First-principles data

Q: What does HSE06 on r2SCAN geometries give for an O atom (bonded to 1 In and 2 Ga at 1.86 to 2.15 Å) in amorphous mixed oxide of indium, gallium and zinc in the atomic proportions 1:3:2 (undefected host, quenched structure no. 1) (remark: such values missed their lab check; a learned potential made the glass)?
A: The ¹⁷O C_Q is 6.01 MHz.